Compound, Symmetry, Theory, Remark, Formation energy [eV atom⁻¹]
CaLiZrIn, F-43m, SevenNet-l3i5 (machine-learned potential), -, -0.08
Ga₃Al₂BAs₆, P3m1, MS2, -, -0.27
Pd₂AsTe, P6̄m2, HSE06, -, -0.40
ordered Hf₀.₇₅Zr₀.₂₅C, Pm3̄m, LDA, -, -1.00
Mo₃As₂P, P6̄2c, r2SCAN+rVV10, -, -0.41
ordered Cd₀.₆Mg₀.₄Te, Imm2, LDA, -, -0.55
MgHg₆Se₅Te₂, R3m, vdW-DF-cx, -, -0.32
Cu₆AsN, Fm3̄m, SOGGA11, -, 0.36
η-Ti₃N₂, R3̄m, r2SCAN+rVV10, -, -1.74
Sn5S2Se3, I4/mmm, HSE06, -, -0.37
Ta₄CP₂N, P3̄m1, r2SCAN, -, -0.84
InAlB₂As₄, Pmm2, PBEsol+D3, doubtful: it includes the strain energy of another functional's geometry, 0.09
Au₂SnBi₂, P2₁/m, optB88-vdW, doubtful: it includes the strain energy of another functional's geometry, 0.00
LaTi₂Ge₄, I4/mmm, r2SCAN, -, -0.49
SnTaSbO₆, C2, vdW-DF-cx, doubtful: it includes the strain energy of another functional's geometry, -2.06
Mg₃Hf₄Zr₂, P1̄, LDA, doubtful: it includes the strain energy of another functional's geometry, 0.06